Simulation summary

Crystal; Symmetry; Case; Method; Result
Mn3Fe3Ni4; P4/mmm, #123; -; MEAM (force field); "Hill shear modulus 60.79 GPa; polycrystalline Young's modulus (Hill) 162.5 GPa; C11 293.3 GPa; C12 81.23 GPa; C13 120.9 GPa; C33 262.1 GPa"
ordered Cd0.25Hg0.75Cl2; P-42m, #111; -; HSE06@PBE; theoretical VBM–CBM gap 3.1 eV
19H-SiC; P3m1; +2% biaxial strain in the (10-10) plane, other dimensions held; Vashishta (force field); "total energy per atom referenced to zero strain 13.07 meV atom⁻¹; ⟨σ∥⟩ (tension positive) 9.446 GPa"
AgCu2Al; R3m, #160; -; EAM (force field); lowest optical-branch frequency at the BZ center (negative for an imaginary mode) 49.03 cm^-1
ordered Cd0.625Zn0.375S0.875Se0.125; P3m1, #156; -; Stillinger-Weber (force field); "C44 33.77 GPa; VRH Poisson's ratio 0.275; speed of sound (longitudinal, polycrystalline) 5.095 km s⁻¹; polycrystalline transverse sound velocity 2.839 km s⁻¹; θD from elastic constants 330.4 K"
lonsdaleite (C); P63/mmc, #194; (10-10) plane strained biaxially by -4.5%; AIREBO (force field); "total energy per atom referenced to zero strain 110.5 meV atom⁻¹; ⟨σ∥⟩ (tension positive) -77.83 GPa"
RbSbF6; R-3, #148; -; DFT-PBEsol; me* 0.85 mₑ
Ba2TiRuO6; P4/mmm, #123; at 6 GPa; DFT-PBE; "electronic density of states near the Fermi level (within about 0.2 eV) 0.368 states/eV per atom; spin polarization near the Fermi level 17.24 %"